Simulation summary

CoCu8 [I4/mmm] / PBEsol / heat of formation: 0.08 eV/atom
monoclinic intermetallic Pt₅Cu₇ [C2/m] / PET-OMat-S (machine-learned potential) / heat of formation: -0.12 eV/atom
Cu2BiSbS2F4 [Amm2] / PBEsol / heat of formation: -1.29 eV/atom
tetragonal zirconium cobalt germanide ZrCoGe [P4/nmm] / MS0 (remark: doubtful: it includes the strain energy of another functional's geometry) / heat of formation: -0.78 eV/atom
orthorhombic intermetallic Sc₃Zr [Pmmn] / OFR2 / heat of formation: 0.00 eV/atom
monoclinic hafnium zirconium vanadium selenide Hf₂ZrV₂Se₁₀ [C2/m] / r2SCAN+rVV10 (remark: doubtful: it includes the strain energy of another functional's geometry) / heat of formation: -1.23 eV/atom
tetragonal intermetallic Ti₅AlSn₂ [I4/mcm] / HSE06 (remark: doubtful: it includes the strain energy of another functional's geometry) / heat of formation: -0.40 eV/atom
monoclinic BiSb₃S₆ [P2₁/m] / PBEsol / heat of formation: -0.32 eV/atom
cubic intermetallic TiCoNiGa [F4̄3m] / PBEsol / heat of formation: -0.55 eV/atom
orthorhombic cadmium zinc sulfide Cd₄Zn₃S₇ [Imm2] / HSE06 / heat of formation: -0.85 eV/atom
BaCaPt2Ga2 [P-3m1] / r2SCAN+D3(BJ) / heat of formation: -0.89 eV/atom
hexagonal molybdenum germanide MoGe₂ [P6₂22] / r2SCAN / heat of formation: -0.05 eV/atom
hexagonal intermetallic MgIn₂ [P6̄2m] / PBEsol / heat of formation: -0.05 eV/atom
monoclinic hafnium zirconium niobium sulfide Hf₂ZrNbS₈ [Pm] / vdW-DF3-opt2 (remark: doubtful: it includes the strain energy of another functional's geometry) / heat of formation: -1.57 eV/atom
hexagonal intermetallic Ag₃Zn₃Al [P6₃/m] / r2SCAN+SOC (remark: doubtful: it includes the strain energy of another functional's geometry) / heat of formation: -0.04 eV/atom
monoclinic palladium copper silver bromide Pd₂CuAgBr₁₂ [C2/m] / r2SCAN+D3(BJ) / heat of formation: -0.47 eV/atom